First-principles data

Task: estimate the r²SCAN+rVV10 result for the etch step Cl2(g) → Cl (on a further Si) + Cl (on a further Si), with the surface's Si-Si and Si-Si parted, and Si-F formed (the first reaction of Cl2 near the Si-Si back bond of (*Si)SiF3; once the site has reacted with 2 F2) on Si(111) surface with each topmost Si atom bonded to one F atom (1.15 nm² cell) (remark: an adsorbed atom starts beneath the surface).
Answer: Cl-Cl distance at the transition state (a bond that the reaction breaks) 2.55 Å